Calculated properties

NbTaC2 in P-3m1, Sb_Nb, doped with 25% antimony; PBE; density of states within about 0.4 eV of the Fermi level 0.367 states/eV per atom